DFT results

crystal & symmetry & case & method & remark & energy of formation [eV] \\
\hline
Zn6S3Se2Te & P3m1, trigonal & neutral Te_Zn defect (site 4 of 6), 36-atom host supercell, chemical potentials taken from the elemental phases & PBEsol & - & 3.43 \\
Ga7P2As2Sb3 & Cm, monoclinic & neutral V_Ga defect (site 6 of 7), 42-atom host supercell, chemical potentials taken from the elemental phases & LDA & doubtful: it includes the strain energy of another functional's geometry & 2.10 \\
SnZn6Ag6 & C2/m, monoclinic & neutral V_Ag defect (site 3 of 3), 26-atom host supercell, chemical potentials taken from the elemental phases & PBEsol & - & 0.88 \\
Mo2NbTa4C7 & Cm, monoclinic & neutral Mo_Ta defect (site 3 of 4), 42-atom host supercell, chemical potentials taken from the elemental phases & GAM & doubtful: it includes the strain energy of another functional's geometry & 1.22 \\
Sn4CuAu3 & P-3m1, trigonal & neutral V_Au defect (site 3 of 4), 48-atom host supercell, chemical potentials taken from the elemental phases & PET-OMat-S (machine-learned potential) & - & 1.00 \\
TaNbO5 & P2/m & neutral Ta-on-Nb antisite, 28-atom cell, from the pure elements & PET-OMat-S (machine-learned potential) & - & -1.18 \\
PdLaMgSi2 & I-4m2, tetragonal & neutral Mg_Pd defect, 25-atom host supercell, chemical potentials taken from the elemental phases & BEEF-vdW & doubtful: it includes the strain energy of another functional's geometry & 1.66 \\
Al5In2P4As3 & R3m, rhombohedral & neutral V_In defect (site 2 of 2), 42-atom host supercell, chemical potentials taken from the elemental phases & r2SCAN+rVV10 & doubtful: it includes the strain energy of another functional's geometry & 3.10 \\